Simulation summary

formula & symmetry & system & method & maximum S²σ/τ at 300 K [×10¹⁰ W/(m K² s)] & maximum S²σ/τ at 600 K [×10¹⁰ W/(m K² s)] & maximum S²σ/τ at 900 K [×10¹⁰ W/(m K² s)] \\
\hline
Ba2YGaS5 & P-1 & holes & r²SCAN + SOC & 5.1 & 11 & 15 \\